1. Pt10CdIn [No. 65], biaxial ε_∥ = +0.8%, (001) plane: r²SCAN maximum first-shell bond length around indium 2.845 Å, lattice strain perpendicular to the (001) planes -1.114 %
2. EuZnIn [No. 44], biaxial ε_∥ = -0.8%, (001) plane: GGA-PBEsol maximum first-shell bond length around indium 3.372 Å, lattice strain perpendicular to the (001) planes 0.673 %
3. BaSrGa6AlIn [Imm2], +2% biaxial strain in the (010) plane: r²SCAN maximum first-shell bond length around indium 2.822 Å, lattice strain perpendicular to the (010) planes -1.528 %
4. Hf4InGa [Cmmm], +2.4% uniaxial strain along [010]: r²SCAN maximum first-shell bond length around indium 2.981 Å, mean transverse strain ε_trans -0.988 %
5. Al2InAs3 [No. 36], -0.75% axial strain in the [001] direction: HSE maximum first-shell bond length around indium 2.639 Å, mean transverse strain ε_trans 0.151 %
6. InAlTe2 [No. 8], +1.5% axial strain in the [100] direction: HSE maximum first-shell bond length around indium 4.248 Å, mean transverse strain ε_trans -0.488 %
7. CaAuIn [Pnma], at 2 GPa: r²SCAN maximum first-shell bond length around indium 2.866 Å, (V − V_0)/V_0 -2.894 %
8. In3Al2Sb3As2 [No. 8], biaxial ε_∥ = -1%, (001) plane: HSE maximum first-shell bond length around indium 2.813 Å, lattice strain perpendicular to the (001) planes 0.825 %
9. Sc8AlInBi2N4 [No. 44], biaxial ε_∥ = +2%, (001) plane: r²SCAN maximum first-shell bond length around indium 3.387 Å, lattice strain perpendicular to the (001) planes -1.234 %
10. Fe3In4 [No. 12], at a pressure of 12 GPa: GGA-PBEsol maximum first-shell bond length around indium 2.824 Å, (V − V_0)/V_0 -11.56 %
11. Cu4In4Se7S [Imm2]: r²SCAN maximum first-shell bond length around indium 2.619 Å
12. Pt3Pd2In [No. 70], at a pressure of 7.5 GPa: r²SCAN maximum first-shell bond length around indium 2.822 Å, (V − V_0)/V_0 -3.237 %
13. In2B3N4As [Imm2]: r2SCAN+D3(BJ) maximum first-shell bond length around indium 2.233 Å
14. Cu2In2Te3S [C2], +0.8% uniaxial strain along [001]: HSE maximum first-shell bond length around indium 2.816 Å, mean transverse strain ε_trans -0.300 %
15. In5P3Sb2 [No. 44], biaxial ε_∥ = +1.5%, (001) plane: r²SCAN maximum first-shell bond length around indium 2.844 Å, lattice strain perpendicular to the (001) planes -1.656 %
16. Ti5In [No. 65]: r²SCAN maximum first-shell bond length around indium 2.988 Å